Within r2SCAN meta-GGA, the V_O–F_O pair in baddeleyite-type HfO2 (at O sites with 4 Hf neighbors (average 2.20 Å) and 3 Hf neighbors (average 2.08 Å), spin moment 0 μB in the +1 charge state and 1 μB in the 0 charge state) (remark: such values missed their lab check) is found to have a reorganization energy in charge state +1, from the optimized geometry of charge state 0 of 0.79 eV, a Huang–Rhys factor S for relaxation in charge state +1 from the geometry of charge state 0 of 22, an effective phonon frequency ħΩ for charge state +1 in the +1/0 configuration coordinate diagram of 28 meV and an effective phonon frequency ħΩ for charge state 0 in the +1/0 configuration coordinate diagram of 26 meV.